{"compound": "ZnCdMgTe3", "system": "film, in (010) orientation,, ~9 Å thick, indexed on the ordered crystal's axes", "method": "r2SCAN meta-GGA", "electron affinity [eV]": 3.25}
{"compound": "ordered Hg0.5Zn0.5S(110) slab", "space_group": "Pmn2_1", "system": "slab thickness = 10.6 Å", "method": "DFT (PBEsol)", "electron affinity [eV]": 4.93}
{"compound": "CuGaTe2", "space_group": "P3m1", "system": "(11-20) surface, 8.5 Å film", "method": "HSE06 hybrid DFT", "remark": "doubtful: this k-mesh is coarse for a metal", "electron affinity [eV]": 3.92}
{"compound": "AlTe", "system": "sheet", "method": "r2SCAN meta-GGA", "electron affinity [eV]": 3.05}